Formula & Space group & Method & Remark & Bulk over shear modulus & Longitudinal sound speed [km/s] & Transverse sound speed [km/s] & Mean sound speed [km/s] & Debye temperature [K] & Minimum lattice thermal conductivity [W/(m K)] \\
\hline
Ca-La-Bi compound Ca$_2$LaBi$_5$ & I4/mmm & r2SCAN+rVV10 & metallic, and in good metals electrons carry most of the heat & 3.33 & 2.89 & 1.34 & 1.51 & 143 & 0.32 \\
niobium cobalt indium antimonide (Nb$_2$Co$_2$InSb) & I-42d & r²SCAN & - & 2.02 & 5.67 & 3.10 & 3.46 & 397 & 0.99 \\
Ba-Ga compound Ba$_3$Ga$_2$ & Cmmm & r²SCAN & metallic, and in good metals electrons carry most of the heat & 1.92 & 2.57 & 1.42 & 1.59 & 138 & 0.26 \\
PdGeTe$_3$ & C2/m & r2SCAN+rVV10 & - & 1.81 & 2.63 & 1.48 & 1.65 & 158 & 0.32 \\
Ca-Ru-Cu compound CaRuCu & Imma & r²SCAN & metallic, and in good metals electrons carry most of the heat & 2.36 & 5.10 & 2.66 & 2.97 & 343 & 0.87 \\
CaAg2O4 & I41/a & r²SCAN & - & 2.26 & 5.43 & 2.87 & 3.21 & 410 & 1.1 \\
SrAgSbTe$_3$ & P2$_1$/m & r2SCAN+rVV10 & - & 1.98 & 3.16 & 1.73 & 1.93 & 182 & 0.37 \\
lithium cobalt germanide (LiCo$_6$Ge$_6$) & P6/mmm & r²SCAN & metallic, and in good metals electrons carry most of the heat & 1.65 & 6.22 & 3.60 & 4.00 & 511 & 1.4 \\
Ba-Al-Sn compound BaAlSn & P6$_3$/mmc & r²SCAN & metallic, and in good metals electrons carry most of the heat & 1.34 & 4.08 & 2.50 & 2.76 & 257 & 0.49 \\
strontium tin oxide (SrSn$_3$O$_4$) & P-62c & r²SCAN & - & 1.91 & 3.59 & 1.99 & 2.22 & 251 & 0.61 \\
Bi6O8S & R-3 & r²SCAN & - & 0.81 & 2.38 & 1.63 & 1.78 & 199 & 0.45 \\
copper hafnium sulfide (Cu$_2$HfS$_3$) & C2/m & r²SCAN & - & 2.36 & 3.79 & 1.97 & 2.21 & 248 & 0.61 \\
Mg$_2$Rh$_5$Si$_2$Sb & P4/mbm & r²SCAN & metallic, and in good metals electrons carry most of the heat & 2.18 & 5.76 & 3.08 & 3.44 & 412 & 1.1 \\
Sc-Ir-Cu compound Sc$_5$IrCu$_4$ & P4/mmm & r²SCAN & metallic, and in good metals electrons carry most of the heat & 2.21 & 5.12 & 2.72 & 3.04 & 353 & 0.89 \\
Sr-La-Mg compound Sr$_5$LaMg$_6$ & Immm & r²SCAN & metallic, and in good metals electrons carry most of the heat & 1.71 & 3.78 & 2.17 & 2.41 & 217 & 0.41 \\
Ca-In-Sn compound CaInSn & P6$_3$/mmc & r²SCAN & metallic, and in good metals electrons carry most of the heat & 1.69 & 3.75 & 2.16 & 2.40 & 233 & 0.48 \\
Na3Fe(PO4)2 & C2/c & r2SCAN+U & - & 1.84 & 6.65 & 3.73 & 4.15 & 551 & 1.6 \\
BaSrMgAsP & Cmc21 & r2SCAN+rVV10 & - & 1.63 & 4.29 & 2.49 & 2.77 & 267 & 0.54 \\
RhPdCuZn & F-43m & r²SCAN & metallic, and in good metals electrons carry most of the heat & 3.41 & 4.93 & 2.26 & 2.55 & 321 & 0.94 \\
Tc-Be compound TcBe$_{22}$ & Fd-3m & r²SCAN & metallic, and in good metals electrons carry most of the heat & 0.85 & 11.6 & 7.86 & 8.58 & 1265 & 3.7 \\
barium gallium oxide (BaGa$_2$O$_4$) & P6$_3$ & r²SCAN & - & 2.22 & 4.99 & 2.65 & 2.96 & 352 & 0.91 \\
Ag-Al compound Ag$_2$Al & Cm & r²SCAN & metallic, and in good metals electrons carry most of the heat & 2.79 & 4.42 & 2.18 & 2.44 & 285 & 0.75 \\
barium titanium arsenide (Ba$_4$TiAs$_4$) & P-43n & r2SCAN+rVV10 & - & 2.19 & 3.71 & 1.98 & 2.21 & 203 & 0.41 \\
nickel indium antimonide (Ni$_9$InSb$_2$) & P4/mmm & r²SCAN & metallic, and in good metals electrons carry most of the heat & 2.17 & 5.52 & 2.95 & 3.29 & 422 & 1.2 \\